Simulation summary

Cs4CdPb3Br12 [Im-3m, cubic], -1.2% biaxial strain in the (001) plane / PET-OMat-S+D3(BJ) (machine-learned potential) / cell volume per atom: 38.9 Å^3/atom